Calculated properties

According to r2SCAN, the Mn<sub>Ga</sub>-Be<sub>Ga</sub> complex in GaN (charge +1, Cs symmetry, local vibrational mode: the highest of 3 found about its light atoms, in a phonon gap) has a kinetic energy distribution (KED) fraction for the more strongly contributing of 2 N atoms located 1.74 Å from the defect Be of 0.27, a fractional contribution of the defect's beryllium atom to the kinetic energy of the mode of 0.26, a fraction of the mode's kinetic energy on one N atom 1.75 Å from the defect Be atom of 0.12, a KE(N)/KE(mode) for N at 1.74 Å from defect Be (lower ratio of 2 such atoms) of 0.11 and an angle between the c axis and the displacement of the defect Be atom of 90 °.
At the r2SCAN level, the S<sub>O</sub>-Mg<sub>Hf</sub> complex in monoclinic HfO<sub>2</sub> (space group P2<sub>1</sub>/c) (charge +4, at a 3-fold site of O, C1 symmetry, local vibrational mode: the highest of 2) shows a fractional contribution of the defect's sulfur atom to the kinetic energy of the mode of 0.37, a kinetic energy distribution (KED) fraction for the more strongly contributing of 2 O atoms located 1.52 Å from the defect S of 0.34 and a KE(O)/KE(mode) for O at 1.52 Å from defect S (lower ratio of 2 such atoms) of 0.26.
At the r2SCAN level, the Mg<sub>Si</sub>-C<sub>Si</sub> complex in 4H-SiC (4H polytype, charge -2, C1 symmetry, local vibrational mode: the 2nd highest of 4, mostly of atoms other than the defect's C, in a phonon gap) shows a squared amplitude of the mode's normalized mass-weighted eigenvector on one C atom 1.70 Å from the defect's C of 0.24, a squared amplitude of the mode's normalized mass-weighted eigenvector on one C atom 1.71 Å from the defect's C of 0.21, a squared amplitude of the mode's normalized mass-weighted eigenvector on one C atom 1.59 Å from the defect's C of 0.11 and a fractional contribution of the defect's carbon atom to the kinetic energy of the mode of 0.10.